Computed values

## HgVO3 (P-1)
r2SCAN meta-GGA results
ε_elec from r2SCAN: 5.79

## Dy2O3 (Pbcn)
r2SCAN meta-GGA results
ε_elec from r2SCAN: 4.05
observed: Dy2O3 (phase not stated): electronic permittivity = 3.42 (optical-region permittivity, evaporated thin film, amorphous or polycrystalline)

## Bi2ScO4I (P4/mmm)
r2SCAN meta-GGA results
ε_elec from r2SCAN: 6.32

## KSr4Al3(BO3)6 (R-3)
r2SCAN meta-GGA results
ε_elec from r2SCAN: 2.92

## spinel HgIn2S4
r2SCAN meta-GGA results
ε_elec from r2SCAN: 7.61

## Na2S2O7 (P-1)
r2SCAN meta-GGA results
ε_elec from r2SCAN: 2.28

## 27R-SiC (R3m)
r2SCAN meta-GGA results
ε_elec from r2SCAN: 6.62
observed: SiC (3C, F-43m): electronic permittivity = 6.5

## AlSiCN (Pmn21)
r2SCAN meta-GGA results
ε_elec from r2SCAN: 5.33